Simulation summary

Formula  System  Functional  Remark  Result
bare tungsten(110)  reaction MoF6 → MoF5* + F* at a full inhibitor layer of butanal (bound by butanal → C4H7O* + ½ H2; 4.0 per nm²), less one molecule per cell,, 1.48 nm² supercell, gas pressure 10 Pa  transition-state theory on optB88-vdW//r²SCAN+rVV10  not checked against measurements; with estimated vibrations  Arrhenius activation energy E$_a$ with the adsorbed state as initial state, T = 400 °C 0.06 eV; log10 of the forward rate constant from the adsorbed state (s⁻¹) at 400 °C 12.8; log10 of the backward rate constant (s⁻¹) at 400 °C 11.9; log10 of the site-normalized forward reaction rate in s⁻¹ at 400 °C, treating the reaction as irreversible 4.1
bare TiN(100) surface  reaction Ru(acac)2(CO)2 → Ru(acac)(CO)2* + acac* (Ru(acac)2(CO)2 = bis(acetylacetonato)dicarbonylruthenium), 1.78 nm² supercell, gas pressure 10 Pa  transition-state theory on rev-vdW-DF2//r²SCAN+rVV10  this method missed its lab check on sticking probabilities; from a constrained structure, not a true saddle; the adsorbed molecule has a nearly broken bond; with estimated vibrations  log10 of the forward rate constant from the adsorbed state (s⁻¹) at 250 °C -21.1
amorphous HfO2 with 6.7 OH per nm²  reaction HfCl4 → HfCl3* + Cl* at a full inhibitor layer of 1-hexyne (bound by BuCCH + OH* → C6H9* + H2O; 5.0 per nm²), less one molecule per cell,, 1.19 nm² cell  r²SCAN+rVV10  not checked against measurements; one patch of a glass that a learned potential made  adsorbed-product state energy with respect to the isolated reactants -1.53 eV
bare Ru(10-10)  reaction MoOCl4 → MoCl4* + O*, 0.92 nm² cell, gas at 10 Pa  transition-state theory on r²SCAN+rVV10  this method missed its lab check on sticking probabilities; a bond of the adsorbed molecule is much longer than in the gas; a higher saddle may lie on the way; r2SCAN+rVV10's magnetism here may be an artefact; with estimated vibrations  lg(A/s⁻¹) for the forward reaction of the adsorbed reactant, T = 250 °C 12.6; log10 of the forward rate constant from the adsorbed state (s⁻¹) at 250 °C 7.8
methylated amorphous SiO$_2$ as a model for SiOCH, with 2.8 Si–CH$_3$ nm⁻² and 1.4 OH nm⁻²  reaction OH* + PhPO3H2 → C6H6O3P* + H2O (PhPO3H2 = phenylphosphonic acid), slab cell with a surface area of 1.45 nm²  rev-vdW-DF2//r²SCAN+rVV10  not checked against measurements; one patch of a glass that a learned potential made; the slab may have a lower form  adsorbed-product state energy with respect to the isolated reactants -0.73 eV; reaction energy between isolated reactants and isolated products -0.30 eV; annealed-surface reaction energy, separated reactants to separated products -0.45 eV; energy required to desorb the gaseous product 0.43 eV
bare copper(111)  reaction [CH3O3S]* + Ru(tmm)(CO)3 → [CH3O3S]Ru(tmm)(CO)2* + CO (Ru(tmm)(CO)3 = tricarbonyl(trimethylenemethane)ruthenium) at a full inhibitor layer of methanesulfonic acid (bound by MeSO3H → CH3SO3* + ½ H2; 5.4 per nm²), less one molecule per cell,, 1.48 nm² supercell, gas pressure 10 Pa  transition-state theory on r²SCAN+rVV10  not checked against measurements; the reference layer relaxed to a lower form; with estimated vibrations  base-10 logarithm of the product desorption rate constant in s⁻¹ at 250 °C 11.8; log10 of the reactive sticking coefficient at 250 °C -17.1